* NaOH [Pbcm], neutral Li interstitial, 24-atom cell, from the pure elements: MACE-MPA-0 (machine-learned potential) formation energy -0.6 eV
* Sc₂OSeTe [R3m], (112̄0) slab, 3.7 Å thick layer: PBEsol surface energy γ 0.5 J m-2
* NaBiF₄ [R3̄m], (112̄0) slab, 6.2 Å thick layer: PBE E_vac − E_VBM 6.5 eV
* HfTiZr₂O₈ [P1]: PBEsol (remark: doubtful: this method may have relaxed the cell to another structure than the given one) mixing energy relative to HfZrO₄ and TiZrO₄ in the Pc structure 13.44 meV per atom
* GaAlNP [P3m1], (112̄0) slab, 3.5 Å thick layer: PBEsol EA 3.2 eV
* HfGe₂SiO₈ [Cmmm], V(Ge)⁰ center, 24 atoms per supercell: PBE (remark: doubtful: the moment doesn't fit the electron count, so bands are partly filled on this k-mesh) computed largest gap near EF 2.491 eV, computed energy gap between occupied and unoccupied states 0.000 eV
* tetragonal HfO₂: optB88-vdW computed bandgap energy 4.6 eV; vs expt.: HfO2 (phase not stated): band gap = 5.68 eV
* WSSe [R3m], sheet, 3 layers: LDA (remark: doubtful) EA 3.5 eV
* Ta₂Nb₂C₃ [R3m], (112̄0) slab, 6.2 Å thick layer: r2SCAN E_vac − EF 3.8 eV
* SiGe₅N₈ [I4̄]: PBEsol bulk modulus 203 GPa
* Sb₄SSe₃Te₂ [P1], V(Se)⁰ center (site 3 of 3), 30 atoms per supercell: PBE0@PBE computed largest gap near EF 1.447 eV, computed energy gap between occupied and unoccupied states 1.447 eV
* Sr₂HfZrO₆ [I4/m], (100) slab, 11.5 Å thick layer: PBEsol surface energy γ 1.2 J m-2
* HfZr₂CN₂ [Imm2]: PET-MAD-S 1.6 (machine-learned potential) V/N 12 Å³/atom
* Ni, slab model of the (110) surface, t ≈ 7 Å, outermost Ni atoms replaced with Fe: PBEsol density of states within about 0.2 eV of the Fermi energy 1.391 states/eV per atom, spin polarization near the Fermi level -73.30 %, largest single-site spin moment (m_max) 2.868 μB
* AuCoAs2 [P-3m1]: PBE lattice parameter a 3.846 Å, lattice parameter c 5.326 Å
* SiGe [P3̄m1], P(Ge) center (site 2 of 3), 1-in-24 replacement: PBE lattice parameter a 3.954 Å, lattice parameter c 19.47 Å, average nearest-neighbor distance at the 4-coordinate dopant site 2.375 Å, lattice volume change on a per-atom basis -0.488 %